- gas-phase dissociative electron attachment e⁻ + ZrCpF3 → ZrCpF2 + F⁻: r²SCAN-D4//ωB97X-D3(BJ) (remark: not checked against measurements) 0 K thermochemical limit for the reaction 3.17 eV
- gas-phase dissociative ionization e⁻ + ZnCl(OMe) → ZnCl⁺ + OCH3 + 2 e⁻: r²SCAN-D4//ωB97X-D3(BJ) (remark: not checked against measurements) 0 K thermochemical limit for the reaction 12.40 eV
- the gas-phase dissociative ionization e⁻ + MoH2Cl → MoH2⁺ (rearranged) + Cl + 2 e⁻: r²SCAN-D4//ωB97X-D3(BJ) (remark: not checked against measurements) 0 K thermochemical limit for the reaction 11.34 eV
- gas-phase ion-pair formation e⁻ + SnMe3(NCO) → SnMe3⁺ + NCO⁻ + e⁻: PBE0-D3(BJ)//ωB97X-D3(BJ) (remark: not checked against measurements) 0 K thermochemical limit for the reaction 7.02 eV
- gas-phase dissociative electron attachment e⁻ + GeF4(NCMe) → GeF4⁻ + MeCN, NCMe: acetonitrile: PBE0-D3(BJ)//ωB97X-D3(BJ) (remark: not checked against measurements) 0 K thermochemical limit for the reaction -1.18 eV
- gas-phase dissociative ionization e⁻ + TaEtCl → TaEt⁺ (rearranged) + Cl + 2 e⁻: B2GP-PLYP-D3(BJ)//ωB97X-D3(BJ) (remark: not checked against measurements; a ground state's spin is unsure) 0 K thermochemical limit for the reaction 11.81 eV
- gas-phase dissociative ionization e⁻ + SnCl(NMe2)2 → SnCl(NMe2) + NMe2⁺ + 2 e⁻: PBE0-D3(BJ)//ωB97X-D3(BJ) (remark: not checked against measurements; a ground state's spin is unsure; the ion is taken intact, though it has a lower isomer) 0 K thermochemical limit for the reaction 9.38 eV
- gas-phase dissociative ionization e⁻ + SiF4(py) → SiF4⁺ + pyridine + 2 e⁻, py: pyridine: B2GP-PLYP-D3(BJ)//ωB97X-D3(BJ) (remark: not checked against measurements) 0 K thermochemical limit for the reaction 15.73 eV
- gas-phase dissociative ionization e⁻ + InH(OiPr) → InH⁺ + OiPr + 2 e⁻: CCSD(T)//ωB97X-D3(BJ) (remark: not checked against measurements) 0 K thermochemical limit for the reaction 9.97 eV
- appearance of F⁺ from gaseous MoF₂Cl₄ under electron impact (co-products: MoFCl₄ + 2 e⁻): r²SCAN-D4//ωB97X-D3(BJ) (remark: not checked against measurements) 0 K thermochemical limit for the reaction 20.88 eV
- the gas-phase dissociative electron attachment e⁻ + ScHEt2 → ScEt2⁻ + H: r²SCAN-D4//ωB97X-D3(BJ) (remark: not checked against measurements) 0 K thermochemical limit for the reaction 2.47 eV
- the gas-phase ion-pair formation e⁻ + MeCpH → MeCp⁺ + H⁻ + e⁻, parent molecule: 1-methylcyclopentadiene: r²SCAN-D4//ωB97X-D3(BJ) (remark: not checked against measurements; a ground state's spin is unsure) 0 K thermochemical limit for the reaction 10.36 eV